Calculations on AlB2P2As in P3m1 with DFT-PBE (remark: without LO-TO splitting) yield an ω_max(Γ) of 709 1/cm.